## Sr2Cu3Zn8Al6 [R-3m], (0001) surface
PBEsol results
surface energy: 1.07 J/m2

## FeB$_{4}$ [P4$_{2}$/nmc], (001) facet, no spin
r2SCAN results
surface energy: 2.14 J/m2

## HfMnRbF$_{7}$ [Cmcm], (130) facet
r2SCAN+U results
surface energy: 0.40 J/m2

## VO$_{2}$Cl [Pnma], (201) facet
r2SCAN+rVV10 results
surface energy: 0.19 J/m2

## Ba8Bi10O27 [R-3], (12-32) surface
r2SCAN results
remark: perhaps lowered by a distortion
surface energy: 0.43 J/m2

## GaInSe$_{2}$ [P6$_{3}$mc], (10-13) facet
r2SCAN+rVV10 results
remark: may be polar
surface energy: 0.68 J/m2

## Hf$_{4}$CN$_{3}$ [R-3m], (10-17) facet
r2SCAN results
surface energy: 1.87 J/m2

## W$_{2}$Sn$_{3}$O$_{9}$ [P2$_{1}$3], (100) facet
r2SCAN results
surface energy: 0.22 J/m2